Simulation summary

Within HSE06 hybrid DFT, elpasolite cesium lanthanum lithium bromide is found to have a computed Eg (direct) of 5.32 eV. Within r²SCAN+U, CuNiO₅S (No. 15) is found to have a computed Eg (direct) of 1.47 eV. Within HSEsol, NaCs₂P₇ (No. 8) is found to have a computed Eg (direct) of 2.76 eV, a ρ_calc of 2.90 g/cm³ and an energy relative to the most stable decomposition products of 39 meV per atom. HgCsCl₂F (No. 140) was studied in HSE06 hybrid DFT, where its computed Eg (direct) equals 2.07 eV. SeIBr (R3) was studied in HSE06 hybrid DFT, where its computed Eg (direct) equals 2.02 eV. Within HSEsol, Cs2PdBr2Cl3 (Immm) is found to have a computed Eg (direct) of 0.71 eV, a ρ_calc of 3.82 g/cm³ and an energy relative to the most stable decomposition products of 14 meV per atom. Within HSE06 hybrid DFT, Na₈K₂O₅ (No. 87) is found to have a computed Eg (direct) of 3.43 eV. Within r²SCAN+rVV10, rubidium metazirconate (No. 63) is found to have a computed Eg (direct) of 4.30 eV. wulfenite (PbMoO4) (I41/a) was studied in HSE06 hybrid DFT, where its computed Eg (direct) equals 3.88 eV. Within HSE06 hybrid DFT, TbRbSe₂ (No. 166) (remark: 4f levels left out) is found to have a computed Eg (direct) of 3.47 eV. Within r2SCAN meta-GGA, RbK2RhF6 (R3) is found to have a computed Eg (direct) of 2.81 eV. TlNaCs₂F₆ (No. 225) was studied in HSE06 hybrid DFT, where its computed Eg (direct) equals 5.70 eV, its computed fundamental gap including spin–orbit effects equals 5.68 eV, its ρ_calc equals 5.39 g/cm³ and its energy relative to the most stable decomposition products equals -28 meV per atom. Within HSE06 hybrid DFT, YCa₂F₇ (No. 139) is found to have a computed Eg (direct) of 7.96 eV. Within r2SCAN meta-GGA, chlorocyanogen (No. 59) is found to have a computed Eg (direct) of 6.38 eV. Within HSE06 hybrid DFT, ZnTl₂Br₄ (No. 4) is found to have a computed Eg (direct) of 4.27 eV. Within HSE06 hybrid DFT, AuCsC₂ (No. 131) is found to have a computed Eg (direct) of 2.95 eV, a ρ_calc of 4.76 g/cm³ and an energy relative to the most stable decomposition products of 309 meV per atom. Within HSE06 hybrid DFT, perovskite scandium chromite is found to have a computed Eg (direct) of 4.33 eV. PmKF₄ (No. 123) was studied in HSE06 hybrid DFT (remark: 4f levels left out), where its computed Eg (direct) equals 9.31 eV. CdRb₂SiS₄ (No. 121) was studied in HSEsol, where its computed Eg (direct) equals 4.11 eV, its ρ_calc equals 3.61 g/cm³ and its energy relative to the most stable decomposition products equals 45 meV per atom. Within r2SCAN meta-GGA, HfAg₃Cs₂F₁₂ (No. 166) is found to have a computed Eg (direct) of 0.89 eV. NaTaF6 (Fm-3m) was studied in r2SCAN meta-GGA, where its computed Eg (direct) equals 7.15 eV. gallium(II) oxide (No. 194) was studied in HSE06 hybrid DFT, where its computed Eg (direct) equals 2.78 eV and its ρ_calc equals 5.17 g/cm³. Within r2SCAN meta-GGA, CdS2O7 (P-1) is found to have a computed Eg (direct) of 5.07 eV. calcium wolframate (No. 63) was studied in HSE06 hybrid DFT, where its computed Eg (direct) equals 6.48 eV. Within HSE06 hybrid DFT, Rb7Ca2Y7Se16 (R3m) is found to have a computed Eg (direct) of 1.90 eV. HgSrF₂ (No. 166) was studied in HSE06 hybrid DFT, where its computed Eg (direct) equals 3.47 eV, its ρ_calc equals 4.40 g/cm³ and its energy relative to the most stable decomposition products equals 169 meV per atom. Within DFT (PBE), SrB2Se4 (Cccm) is found to have a computed Eg (direct) of 1.79 eV. Sr2ScPaO6 (I4/m) was studied in DFT (PBE), where its computed Eg (direct) equals 3.53 eV. Cs₂PoF₆ (No. 225) was studied in HSE06 hybrid DFT, where its computed Eg (direct) equals 6.48 eV. zinc metasilicate ilmenite was studied in r²SCANh, where its computed Eg (direct) equals 6.02 eV, its ρ_calc equals 5.29 g/cm³ and its energy relative to the most stable decomposition products equals 116 meV per atom. Experimentally, ZnSiO3 (R-3) has a density of 5.253 g/cm³ (ilmenite, X-ray density, powder X-ray diffraction). Within HSE06 hybrid DFT, Ca2BiH (P4/nmm) is found to have a computed Eg (direct) of 1.76 eV. LuKCs₂Cl₆ (No. 225) was studied in DFT (PBE), where its computed Eg (direct) equals 5.12 eV.